Relaxed structures from a DFT study of the reaction TiCl4* → TiCl3* + Cl* on Al-terminated γ-TiAl(110) precovered with 19.0 Ti per nm²

They can include metastable forms and reference structures, such as a clean host or a free molecule. Learned potentials proposed many of the starting structures, and made any amorphous part.

A slab (Al48Ti62), relaxed in rev-vdW-DF2 with the first 48 atoms held:
110
Lattice="12.1905 0 0 -4.0635 11.2331 0 0 0 27.5" pbc="T T F"
Al 0 1.404 6
Al 4.064 1.404 6
Al 8.127 1.404 6
Al 0 4.212 6
Al 4.064 4.212 6
Al 8.127 4.212 6
Al 0 7.021 6
Al 4.064 7.021 6
Al 8.127 7.021 6
Al 0 9.829 6
Al 4.064 9.829 6
Al 8.127 9.829 6
Ti 2.032 0 7.404
Ti 6.095 0 7.404
Ti 10.159 0 7.404
Ti 2.032 2.808 7.404
Ti 6.095 2.808 7.404
Ti 10.159 2.808 7.404
Ti -2.032 5.617 7.404
Ti 2.032 5.617 7.404
Ti 6.095 5.617 7.404
Ti -2.032 8.425 7.404
Ti 2.032 8.425 7.404
Ti 6.095 8.425 7.404
Al 0 1.404 8.808
Al 4.064 1.404 8.808
Al 8.127 1.404 8.808
Al 0 4.212 8.808
Al 4.064 4.212 8.808
Al 8.127 4.212 8.808
Al 0 7.021 8.808
Al 4.064 7.021 8.808
Al 8.127 7.021 8.808
Al 0 9.829 8.808
Al 4.064 9.829 8.808
Al 8.127 9.829 8.808
Ti 2.032 0 10.212
Ti 6.095 0 10.212
Ti 10.159 0 10.212
Ti 2.032 2.808 10.212
Ti 6.095 2.808 10.212
Ti 10.159 2.808 10.212
Ti -2.032 5.617 10.212
Ti 2.032 5.617 10.212
Ti 6.095 5.617 10.212
Ti -2.032 8.425 10.212
Ti 2.032 8.425 10.212
Ti 6.095 8.425 10.212
Al 0.002 1.405 11.627
Al 4.052 1.404 11.602
Al 8.137 1.402 11.605
Al -0.001 4.194 11.64
Al 4.053 4.216 11.606
Al 8.137 4.208 11.601
Al -0.009 7.002 11.615
Al 4.064 7.021 11.607
Al 8.135 7.036 11.607
Al -0.011 9.826 11.604
Al 4.071 9.83 11.606
Al 8.133 9.855 11.632
Ti 6.09 2.825 12.926
Ti 6.108 5.642 12.948
Ti 2.027 11.209 12.932
Ti 2.031 0.024 13.034
Ti 10.166 0.02 13.035
Ti 2.025 2.796 13.032
Ti 10.17 2.784 13.039
Ti 2.033 5.597 13.004
Ti 10.14 5.597 12.98
Ti -2.025 8.439 12.979
Ti 2.023 8.389 12.966
Ti 6.101 8.457 12.98
Al 4.157 1.396 14.364
Al 8.03 1.405 14.368
Al 8.084 4.248 14.391
Al 4.117 4.277 14.412
Al -0.042 6.967 14.436
Al 4.091 7.025 14.435
Al 8.142 7.07 14.421
Al 0.031 9.765 14.408
Al 4.02 9.774 14.416
Al -0.014 4.171 14.513
Al 8.147 9.897 14.473
Al 0.008 1.408 15.193
Ti 6.087 2.865 15.732
Ti 2.024 11.144 15.732
Ti 2.346 -0.001 15.838
Ti 9.851 0.022 15.83
Ti 2.346 2.811 15.81
Ti 9.859 2.809 15.828
Ti 2.041 5.587 15.845
Ti 10.071 5.588 15.794
Ti 6.154 5.682 15.754
Ti 1.995 8.321 15.764
Ti -2.033 8.453 15.803
Ti 6.138 8.504 15.785
Ti 4.345 1.398 17.246
Ti 7.843 1.402 17.23
Ti 8.122 7.081 17.213
Ti 8.096 10.218 17.213
Ti 0.15 3.918 17.253
Ti 4.104 4.296 17.282
Ti 7.998 4.269 17.265
Ti -0.316 6.926 17.299
Ti 4.464 7.031 17.303
Ti 0.17 9.693 17.297
Ti 3.874 9.708 17.278
Ti 1.297 1.387 17.776
Ti 10.922 1.449 17.772
Ti 2.059 7.126 18.128
